Q: What does HSE give for a (001)-oriented TaRh₂ surface (space group I4₁/amd) (film thickness 12.0 Å)?
A: The work function is 4.74 eV.

Q: What does MVS give for a (112̄0)-oriented CaYTeSe surface (space group R3m) (film thickness 6.3 Å)?
A: The work function is 2.54 eV.

Task: estimate the GAM result for the (11-20) surface of Ni2AgAl3 (space group P3m1) (5.6 Å film).
Answer: work function 4.16 eV

Q: What does HSE give for a (110)-oriented Heusler ZrCo₂Al surface (film thickness 10.6 Å) (remark: doubtful)?
A: The work function is 3.76 eV.